Simulation summary

At the r2SCAN+rVV10 level, PtMoTe4 (P2_1/m) shows a calculated density of 8.56 g cm⁻³, an energy of cohesion of 4.01 eV per atom and a total density of states (TDOS) at EF of 0.286 per eV per atom.